Computed values

Formula; Symmetry; Case; Theory; Defect formation energy [eV]
BeDy2Ru2Si3; Amm2; neutral vacant Dy site, Dy-rich conditions; r²SCAN; 4.61
BrCd2PSe2Zn2; P2221; neutral vacant Cd site, Cd-rich conditions; r2SCANh; 2.44